DFT results

Formula  Symmetry  System  Method  Remark  Calculated energy band gap [eV]
monoclinic C₁₀H₁₀Br₄  P2₁/c, #14  under an applied pressure of 4 GPa  HISS  -  3.94
Co2NiPtAl4  Pmm2  -  DFT (PBEsol)  -  0.00
hexagonal Os₂SrO₆  P6₃/mcm, #193  -  DFT-LDA  doubtful: the gap is so narrow that the bands may be crossed or inverted  0.02
C2H6Se6  P21/c  -1.5% uniaxial strain along [010], other dimensions held  HSE06+D3  -  1.33
monoclinic Al₈PAs₃Sb₄  C2, #5  uniaxial [010] strain of -0.75%  mBJ+SOC  -  1.68
hexagonal Zn₂CuSr₂Sb₃  P6₃/mmc, #194  -  HSE12  -  0.31
tetragonal AlNi₄Y₂Si₃  P4̄m2, #115  -  SCAN  -  0.00
trigonal PtSn₂S₆  P3̄m1, #164  -  HSE06+D3(BJ)  -  1.52
Y2FeC2  C2/m  +3% biaxial strain in the (001) plane  PBEsol+DMFT  -  0.00
monoclinic Ga₂Al₂InSb₅  Cm, #8  Cm ordered phase  HSE06 hybrid DFT  -  1.20
hexagonal VRbBr₃  P6₃/mmc, #194  uniaxial [11̄00] strain of -0.75%  r2SCAN meta-GGA  -  1.63
orthorhombic Li₅PS₄Cl₂  Amm2, #38  -4.5% uniaxial deformation along [010], cell otherwise fixed  DFT-LDA  -  2.38
tetragonal HfWO₄  P4/nbm, #125  -  HSE06 hybrid DFT  doubtful: a missing or small moment may come from starting with too little spin, or none  0.00
CB4Cl6O  R3m  -  DD-r2SCANH  -  7.55
rhombohedral TaLi₇O₆  R3, #146  sheared by +2.25% between the [0001] and [112̄0] axes  HSE06 hybrid DFT  -  6.11
rhombohedral Ni₄EuSb₂  R3̄m, #166  -  HISS  -  0.00
orthorhombic Sn₄LiNiLa₂  Amm2, #38  cell parameters taken from La₂NiLiGe₄  DFT (PBEsol)  -  0.00
tetragonal Ga₁₂AuPtSr₂  I4/mmm, #139  ε_biax = +2% in the (100) plane  DFT-LDA  -  0.00
K3NiO2  P42/mnm  -1% biaxial strain in the (110) plane  r2SCAN meta-GGA  -  0.00
ZrTi2GeO8  Cm  at 10 GPa  DFT (PBEsol)  -  2.61
tetragonal In₂PdBr₄Cl₂  I4/mmm, #139  uniaxial [001] strain of -0.5%  HSE06 hybrid DFT  -  0.86
monoclinic Ga₄As₃F₃  Cm, #8  -  HSE06@PBE  -  1.64
orthorhombic FeMn  Cmmm, #65  ε_biax = +1.2% in the (010) plane  HSE12s  -  0.00
tetragonal Al₄Ga₂ZnLa  P4/mmm, #123  -  HSE12s  -  0.00
rhombohedral Sn₂Ge₂Si₃  R3m, #160  +1.6% biaxial strain parallel to (0001), zero out-of-plane strain  DFT (PBEsol)  -  0.00
hexagonal RuMnGe  P6₃/mmc, #194  cell parameters taken from MnCoGe  HISS  -  0.00
monoclinic Pb₂Zn₂KRb₃  Pm, #6  ε_biax = -2.25% in the (001) plane  DFT-LDA  doubtful: the gap is so narrow that the bands may be crossed or inverted  0.10
GeGa₂Se₄  -  nanosheet  HSE12s  -  0.00
tetragonal GaCd₂LiS₄  I4̄, #82  ε_biax = +4.5% in the (001) plane  HSEsol  -  2.51
monoclinic InB₃NP₃  Pm, #6  under an applied pressure of 9 GPa  r2SCAN meta-GGA  -  0.00
MnPd2In  Fm-3m  +3% biaxial strain in the (001) plane  SCAN+rVV10  -  0.00
tetragonal PdCoCaGe₂  I4̄m2, #119  -  SCAN+rVV10  -  0.00